Task: estimate the rev-vdW-DF2 result for SiFN(CH3)2 adsorbed on Si-terminated Mo5Si3(110).
Answer: net charge of the adsorbed species by Bader analysis -0.04 e, work function shift on adsorption at 1 adsorbate per 1.01 nm² -0.44 eV and highest harmonic wavenumber of the adsorbate 3049 cm-1